First-principles data

We ran r2SCAN on a Ga atom (neighbours O at 1.78, 1.88, 1.89 and 1.92 Å; nearest metal Ga at 2.97 Å; 2.87 Å from the defect) at interstitial H (charge +1; as a hydroxyl; nearest metals Ga at 2.3 Å, Ga at 2.6 Å, In at 2.7 Å, Ga at 2.9 Å and Ga at 3.1 Å) in low-density non-crystalline InGaZnO4 (mass density 4.75 g/cm³) (remark: such values missed their lab check; a learned potential made the glass; includes a lasting rearrangement of the glass) and found that its ⁷¹Ga QCC (C_Q) is -21.0 MHz and its ηQ is 0.20.